Computed values

When the tetragonal SrRhZn (100) surface (P4/nmm) (6.7 Å film) is calculated with r²SCAN+rVV10+SOC, the surface energy γ is 1.05 J/m2.
We ran PBEsol on the hexagonal MnSn (10-11) surface (P6/mmm) (10.6 Å film) and found that its surface energy γ is 1.61 J/m2.
When the trigonal PdNiIn$_3$ (10-10) surface (P-3m1) (3.8 Å film) is calculated with LDA (remark: doubtful: it includes the strain energy of another functional's geometry), the surface energy γ is 1.55 J/m2.
When the trigonal EuCd$_2$Sb$_2$ (0001) surface (P-3m1) (14.9 Å film) is calculated with PBEsol, the surface energy γ is 0.43 J/m2.
We ran PET-OMat-S (machine-learned potential) on the orthorhombic ordered MgS$_{0.2}$Se$_{0.8}$ (010) surface (Immm) (8.1 Å film) and found that its surface energy γ is 0.33 J/m2.
We ran HSE06 on the (110) surface of BaCuMnSe3 (Cmcm) (7.6 Å film) (remark: doubtful: it includes the strain energy of another functional's geometry) and found that its surface energy γ is 0.26 J/m2.
When the (010) surface of Al2AsSb (R-3m) (5.7 Å film) is calculated with BEEF-vdW (remark: doubtful: it includes the strain energy of another functional's geometry), the surface energy γ is 0.79 J/m2.
We ran HSE06 on the tetragonal LaPtGa$_3$ (100) surface (I4mm) (6.5 Å film) (remark: doubtful: it includes the strain energy of another functional's geometry) and found that its surface energy γ is 1.25 J/m2.
When the tetragonal ScHfCu (100) surface (P4/nmm) (4.7 Å film) is calculated with N12, the surface energy γ is 1.86 J/m2.
When the rhombohedral KMg$_2$Cd$_2$As$_3$ (11-20) surface (R-3m) (8.8 Å film) is calculated with SOGGA (remark: doubtful: it includes the strain energy of another functional's geometry), the surface energy γ is 0.52 J/m2.
When the (010) surface of TiSiO4 (P21/c) (8.8 Å film) is calculated with r2SCAN, the surface energy γ is 0.94 J/m2.
We ran BEEF-vdW on the (110) surface of Fe4ZnGa (C2/m) (10.5 Å film) (remark: doubtful: it includes the strain energy of another functional's geometry) and found that its surface energy γ is 2.33 J/m2.
We ran PET-OMat-S (machine-learned potential) on the monoclinic PdTe$_5$ (100) surface (P2/m) (10.2 Å film) and found that its surface energy γ is 0.18 J/m2.
We ran PET-MAD-S 1.6 (machine-learned potential) on the tetragonal Ga$_6$Sn (101) surface (P4/nbm) (7.1 Å film) and found that its surface energy γ is 0.47 J/m2.
We ran r2SCAN on the monoclinic Pd$_4$AuSn (110) surface (C2/m) (3.6 Å film) and found that its surface energy γ is 1.53 J/m2.
We ran PBEsol on the rhombohedral BaMgAgGa (11-20) surface (R3m) (7.0 Å film) and found that its surface energy γ is 0.71 J/m2.
When the monoclinic Ba$_3$Zn$_4$Ge$_2$ (110) surface (C2/m) (12.4 Å film) is calculated with r2SCAN, the surface energy γ is 0.79 J/m2.
We ran rev-vdW-DF2 on the monoclinic Mg$_3$ZnAl (110) surface (C2/m) (8.3 Å film) (remark: doubtful: it includes the strain energy of another functional's geometry) and found that its surface energy γ is 0.81 J/m2.
We ran r2SCAN on the cubic ZrBi (001) surface (P2$_1$3) (8.6 Å film) and found that its surface energy γ is 0.92 J/m2.
When the trigonal NaFeO$_6$I (11-20) surface (P312) (10.0 Å film) is calculated with PBEsol, the surface energy γ is 1.06 J/m2.
We ran MS0 on the hexagonal NaICl$_2$ (10-10) surface (P6$_3$/mmc) (15.2 Å film) (remark: doubtful: it includes the strain energy of another functional's geometry) and found that its surface energy γ is 0.09 J/m2.
When the monoclinic barium metavanadate (010) surface (P2$_1$/c) (10.6 Å film) is calculated with optPBE-vdW (remark: doubtful: it includes the strain energy of another functional's geometry), the surface energy γ is 0.68 J/m2.
When the tetragonal ScCr$_2$Ga$_4$ (101) surface (I4/mmm) (3.9 Å film) is calculated with PBEsol, the surface energy γ is 1.40 J/m2.
We ran PET-OMat-S (machine-learned potential) on the cubic RhPtGe (110) surface (F-43m) (10.1 Å film) and found that its surface energy γ is 1.47 J/m2.